1. Mg$_{3}$Ca$_{4}$ (10-10) surface (R-3), film thickness 8.6 Å: DFT (r2SCAN) average nearest-neighbor distance ⟨d$_{NN}$⟩ 3.359 Å, film thickness (nucleus to nucleus) 7.979 Å, shortest nearest-neighbor distance 3.259 Å
2. Na3ScBr6 (P-31c), (0001) surface, 12.9 Å film: DFT-PBEsol average nearest-neighbor distance ⟨d$_{NN}$⟩ 2.734 Å, film thickness (nucleus to nucleus) 9.866 Å, shortest nearest-neighbor distance 2.562 Å
3. MgNbCo2 (Fm-3m), (110) surface, 4.2 Å film: DFT (r2SCAN) average nearest-neighbor distance ⟨d$_{NN}$⟩ 2.458 Å, film thickness (nucleus to nucleus) 2.936 Å, shortest nearest-neighbor distance 2.366 Å
4. In$_{2}$NiPd (110) surface (Fm-3m), film thickness 9.0 Å: DFT (r2SCAN) average nearest-neighbor distance ⟨d$_{NN}$⟩ 2.686 Å, film thickness (nucleus to nucleus) 7.091 Å, shortest nearest-neighbor distance 2.596 Å
5. InPt$_{2}$Sc, film, in (110) orientation,, ~9 Å thick, outermost In replaced by Al: DFT-PBEsol average nearest-neighbor distance ⟨d$_{NN}$⟩ 2.656 Å, geometric thickness (center to center of the outermost atoms) 6.776 Å, nearest-neighbour separation between a substitutional atom and the host film 2.612 Å
6. SnPbS$_{2}$ (010) surface (Pmmn), film thickness 5.8 Å: DFT-PBEsol average nearest-neighbor distance ⟨d$_{NN}$⟩ 2.609 Å, film thickness (nucleus to nucleus) 2.827 Å, shortest nearest-neighbor distance 2.560 Å
7. Heusler GaCo$_{2}$V (110) surface, film thickness 6.0 Å: DFT-PBEsol average nearest-neighbor distance ⟨d$_{NN}$⟩ 2.378 Å, film thickness (nucleus to nucleus) 4.445 Å, shortest nearest-neighbor distance 2.331 Å
8. In$_{2}$Ba$_{4}$O (001) surface (I4$_{1}$/amd), film thickness 15.2 Å: DFT (r2SCAN) average nearest-neighbor distance ⟨d$_{NN}$⟩ 2.964 Å, film thickness (nucleus to nucleus) 13.31 Å, shortest nearest-neighbor distance 2.673 Å
9. AlGa$_{4}$PSb$_{4}$ (100) surface (Imm2), film thickness 4.2 Å: DFT (r2SCAN) average nearest-neighbor distance ⟨d$_{NN}$⟩ 2.518 Å, film thickness (nucleus to nucleus) 3.374 Å, shortest nearest-neighbor distance 2.281 Å
10. fluorite-type RaF$_{2}$ (110) surface, film thickness 9.0 Å: hybrid DFT (HSE06) average nearest-neighbor distance ⟨d$_{NN}$⟩ 2.669 Å, film thickness (nucleus to nucleus) 6.601 Å, shortest nearest-neighbor distance 2.640 Å
11. RhAs$_{2}$ (001) surface (P2$_{1}$/c), film thickness 8.4 Å: DFT-PBEsol average nearest-neighbor distance ⟨d$_{NN}$⟩ 2.378 Å, film thickness (nucleus to nucleus) 6.469 Å, shortest nearest-neighbor distance 2.351 Å
12. AlCoLa (010) surface (C2/m), film thickness 4.4 Å: DFT (r2SCAN) average nearest-neighbor distance ⟨d$_{NN}$⟩ 2.317 Å, film thickness (nucleus to nucleus) 3.294 Å, shortest nearest-neighbor distance 2.229 Å
13. Co$_{2}$Fe$_{8}$Si (100) surface (C2/m), film thickness 13.7 Å: DFT-PBEsol average nearest-neighbor distance ⟨d$_{NN}$⟩ 2.390 Å, film thickness (nucleus to nucleus) 12.81 Å, shortest nearest-neighbor distance 2.323 Å
14. CoCeSb$_{2}$ (100) surface (P4/nmm), film thickness 8.6 Å: DFT-PBEsol (remark: doubtful) average nearest-neighbor distance ⟨d$_{NN}$⟩ 2.519 Å, film thickness (nucleus to nucleus) 7.288 Å, shortest nearest-neighbor distance 2.265 Å
15. NbVO$_{4}$ (100) surface (P-42$_{1}$m), film thickness 9.4 Å: DFT (r2SCAN) average nearest-neighbor distance ⟨d$_{NN}$⟩ 1.902 Å, film thickness (nucleus to nucleus) 9.125 Å, shortest nearest-neighbor distance 1.852 Å
16. AlRh$_{2}$Sc$_{3}$ (110) surface (P4/mmm), film thickness 9.1 Å: DFT (r2SCAN) average nearest-neighbor distance ⟨d$_{NN}$⟩ 2.723 Å, film thickness (nucleus to nucleus) 7.098 Å, shortest nearest-neighbor distance 2.600 Å